Computed values

MgGe$_{2}$O$_{5}$ (C2/c, #15), point defect Sb$_{\mathrm{Ge}}$ (4-fold site), 1 out of 8 by DFT-r2SCAN -> unit-cell edge length a 7.241 Å, unit-cell parameter b 8.211 Å, lattice parameter c 7.109 Å, average bond length at the dopant site (4 nearest neighbors) 1.967 Å, atomic volume change ΔΩ/Ω$_{0}$ 2.625 %
Ta$_{4}$NiAl (P4/mcc, #124) by PBEsol+DMFT -> largest long-lived d-shell local moment in the paramagnetic state 0.053 μB, maximum equal-time d-shell moment 1.087 μB